Computed values

PW91 gives HfZrTi$_{2}$Si$_{4}$ (Pmmm) a density of states within about 0.2 eV of the Fermi energy of 0.523 states/eV per atom.

PBE gives TaBi$_{2}$VO$_{10}$ (Amm2) (remark: doubtful: it includes the strain energy of another functional's geometry) a heat of formation of -1.46 eV atom⁻¹.

PET-MAD-S 1.6+D3(BJ) (machine-learned potential) gives PbZnGeSe$_{4}$ (I$\bar{4}$) a heat of formation of -0.43 eV atom⁻¹.

r2SCAN gives V$_{2}$InO$_{5}$ (Pmmn) a net spin moment of 0.38 μB per atom.

r2SCAN gives Cs2LiSbI6 (Fm-3m) (remark: without LO-TO splitting) a highest phonon wavenumber at q = 0 (without LO–TO splitting) of 178 cm⁻¹.

GFN1-xTB (tight binding) gives ordered Si$_{0.5}$Ge$_{0.5}$ (Imm2) (uniaxial strain ε = -0.8% along [100]) a cell volume per atom of 23.1 Å³/atom.

PBE predicts that a nanosheet of BiInSe$_{3}$ (uniaxial strain of +2.4% in the sheet plane, transverse to the shortest primitive vector) has an E$_{strained}$ − E$_{unstrained}$ of 2.971 meV per atom and a σ$_{2D}$ (uniaxial, tensile positive) of 1.355 N/m.

r2SCAN predicts that In$_{2}$GaAl$_{3}$Sb$_{6}$ (P3m1) has a minimum optical phonon frequency ω$_{min}$ at the Γ point (imaginary modes negative) of 26.08 cm⁻¹.

LDA predicts that TiMoAl$_{6}$ (P4/mmm) has a cell volume per atom of 14.8 Å³/atom.

In the lab, NiPt (disordered, Fm-3m) shows a saturation moment per atom of 0.25 μB (disordered, vibrating sample magnetometer). LDA predicts that NiPt (R$\bar{3}$m) has a net spin moment of 0.44 μB per atom.

PBE predicts that MgGeSi$_{2}$O$_{6}$ (R3) has an orientationally averaged effective hole mass (harmonic average) of 1.706 m₀.

SevenNet-0+D3(BJ) (machine-learned potential) gives As$_{2}$Sb$_{2}$SeTe$_{5}$ (Pm) ((001) biaxial strain, ε = +1%) an E$_{strained}$ − E$_{unstrained}$ of 0.806 meV per atom and a half-trace of the in-plane stress tensor (compression negative) of 0.453 GPa.

PBEsol predicts that Ti$_{3}$Co$_{3}$Ge$_{2}$Si (P$\bar{6}$) (+2% equibiaxial strain in (0001), other strain components zero) has an average nearest-neighbour interatomic distance of 2.429 Å, a d$_{min}$(Si–first shell) of 2.327 Å and a longest Si bond length in the first coordination shell of 2.582 Å.

CHGNet 0.3.0 (machine-learned potential) gives Mn2AlO4 (Imma) (+1% biaxial strain in the (001) plane) a cell volume per atom of 11.1 Å³/atom.

In the lab, Hf0.5Ti0.5O2 (orthorhombic, Pbcn) shows an optical gap of 3.42 eV (film, as deposited, indirect allowed transition, XPS Hf:Ti 0.48:0.52, optical absorption). HSEsol predicts that ordered Hf$_{0.5}$Ti$_{0.5}$O$_{2}$ (I$\bar{4}$m2) ((001) biaxial strain, ε = +0.8%) has a calculated band gap E$_{g}$ of 3.68 eV.

PET-OMat-S (machine-learned potential) predicts that ordered Ge$_{0.125}$Si$_{0.875}$ (Pmm2) (under 4 GPa pressure) (remark: without LO-TO splitting) has a highest phonon wavenumber at q = 0 (without LO–TO splitting) of 520 cm⁻¹.

PBE0@PBE gives Mg$_{4}$GeSiO$_{8}$ (P3m1) ((10$\bar{1}$0) biaxial strain, ε = +2.25%) a calculated minimum direct band gap of 6.322 eV.

PET-OMat-S (machine-learned potential) gives SnSi$_{4}$C$_{2}$Ge$_{3}$ (Cm) a heat of formation of 0.27 eV atom⁻¹.

PBE0@PBE gives Ge2N2O (Cmc21) a calculated band gap E$_{g}$ of 5.07 eV.

PBEsol predicts that In$_{2}$GaPAs$_{2}$ (Cm) has a cell volume per atom of 25.3 Å³/atom.

PBE gives GeSi$_{5}$ (P3m1) a unit-cell parameter a of 3.896 Å, a c-axis length of 9.542 Å, a calculated density of 2.820 g cm⁻³ and an average nearest-neighbour interatomic distance of 2.374 Å.

r²SCAN+D3(BJ) gives MoReS$_{4}$ (C2/m) (uniaxial strain ε = +2% along [001]) a unit-cell parameter a of 25.06 Å, a lattice parameter b of 3.130 Å, a c-axis length of 5.619 Å, a calculated density of 6.340 g cm⁻³, an average nearest-neighbour interatomic distance of 2.385 Å and a d$_{min}$(S–first shell) of 2.371 Å.

As measured, Cu2ZnSnSe4 (tetragonal, I-4) at ambient pressure has a band gap of 1.0 eV. PBE0 gives stannite-type CZTSe (under 2 GPa pressure) a calculated band gap E$_{g}$ of 1.34 eV.

PBE gives RhCoAs (Pnma) (uniaxial strain ε = +1.2% along [010]) a density of states within about 0.4 eV of the Fermi energy of 0.833 states/eV per atom, a spin polarisation of the electronic states near the Fermi level of -23.64 %, a maximum site-projected spin moment of 0.382 Bohr magnetons, an E$_{strained}$ − E$_{unstrained}$ of 0.964 meV per atom and a uniaxial stress σ (positive in tension) of 2.038 GPa.

PBEsol predicts that YScTa2Ga4As4 (C222) (-1% uniaxial strain along [100]) has a cell volume per atom of 17.1 Å³/atom.

SevenNet-0 (machine-learned potential) gives PbSiGe2 (P3m1) a cell volume per atom of 27.7 Å³/atom.

HSE06@PBE gives Li$_{2}$SnN$_{2}$ (P$\bar{3}$m1) a calculated minimum direct band gap of 3.365 eV.

PBEsol gives β-quartz germanium dioxide (under 4 GPa pressure) (remark: doubtful) an orientationally averaged effective hole mass (harmonic average) of 3.433 m₀.

r2SCAN gives Ta4VN5 (P-6m2) (-1.6% biaxial strain in the (0001) plane) an out-of-plane strain ε$_{⊥}$ for the (0001) orientation of 0.571 %.

PBE gives HfSi$_{3}$O$_{8}$ (C2) an effective mass of electrons of 0.60 m₀.

HSE06@PBE predicts that In$_{2}$Al$_{8}$P$_{5}$Sb$_{5}$ (Cm) (ε = +4.5% along [010], all other strain components zero) has a calculated band gap E$_{g}$ of 1.26 eV.

PBE predicts that CrFeNi$_{2}$P$_{2}$ (P$\bar{6}$2m) ((0001) biaxial strain, ε = -1.5%) has a net spin moment of 0.43 μB per atom.